{"formula": "SrRh₂Sn₂ (1 0 0) surface", "sg": "P4/nmm", "case": "6.8 Å film", "xc": "DFT-PBEsol", "surface energy σ [J/m^2]": 1.08}
{"formula": "Mg3NiIn3Ge2", "sg": "P-62m", "case": "(10-10) surface, 12.5 Å film", "xc": "DFT-PBEsol", "surface energy σ [J/m^2]": 0.68}
{"formula": "ordered GaP₀.₄Sb₀.₆ (112̄0) surface", "sg": "R3m", "case": "4.1 Å film", "xc": "DFT-PBEsol", "surface energy σ [J/m^2]": 0.45}
{"formula": "RbBrF2", "sg": "R-3m", "case": "(11-20) surface, 9.1 Å film", "xc": "DFT (LDA)", "remark": "doubtful: it includes the strain energy of another functional's geometry", "surface energy σ [J/m^2]": 0.16}
{"formula": "MnPt₂Al (1 1 0) surface", "sg": "P4/mmm", "case": "16.1 Å film", "xc": "DFT-r2SCAN", "remark": "not the ground state", "surface energy σ [J/m^2]": 1.73}
{"formula": "Sc3Cu", "sg": "Pnma", "case": "(001) surface, 9.0 Å film", "xc": "MACE-MPA-0 (machine-learned potential)", "surface energy σ [J/m^2]": 1.33}
{"formula": "SrMg₂P₂ (112̄0) surface", "sg": "P3̄m1", "case": "10.7 Å film", "xc": "DFT-HSE06", "surface energy σ [J/m^2]": 0.93}
{"formula": "W2C", "sg": "P-31m", "case": "(11-20) surface, 5.2 Å film", "xc": "BEEF-vdW", "remark": "doubtful: it includes the strain energy of another functional's geometry", "surface energy σ [J/m^2]": 3.32}
{"formula": "Cs₂Al₂P₂S (0 1 0) surface", "sg": "C2/m", "case": "9.9 Å film", "xc": "DFT-HSE06", "surface energy σ [J/m^2]": 0.41}
{"formula": "Ta₅Ga₃ (1 0 1) surface", "sg": "I4/mcm", "case": "11.3 Å film", "xc": "DFT-HSE06", "remark": "doubtful: it includes the strain energy of another functional's geometry", "surface energy σ [J/m^2]": 2.44}
{"formula": "Ta₅Co (1 0 0) surface", "sg": "C2/m", "case": "14.4 Å film", "xc": "N12", "remark": "doubtful: it includes the strain energy of another functional's geometry", "surface energy σ [J/m^2]": 3.23}
{"formula": "MoZn3", "sg": "Pm-3m", "case": "(111) surface, 8.8 Å film", "xc": "MS1", "remark": "doubtful: it includes the strain energy of another functional's geometry", "surface energy σ [J/m^2]": 2.02}
{"formula": "MgLa₂SnO₆ (112̄0) surface", "sg": "R3̄", "case": "11.4 Å film", "xc": "DFT-HSE06", "surface energy σ [J/m^2]": 1.11}
{"formula": "FeAl₅ (0 0 1) surface", "sg": "Pmma", "case": "20.8 Å film", "xc": "DFT (LDA)", "remark": "doubtful: it includes the strain energy of another functional's geometry", "surface energy σ [J/m^2]": 1.46}
{"formula": "LiZrPtGa (1 1 0) surface", "sg": "F4̄3m", "case": "11.1 Å film", "xc": "DFT-HSE06", "remark": "doubtful: it includes the strain energy of another functional's geometry", "surface energy σ [J/m^2]": 1.84}
{"formula": "ScNbP", "sg": "Pnma", "case": "(010) surface, 10.6 Å film", "xc": "DFT-PBEsol", "surface energy σ [J/m^2]": 2.28}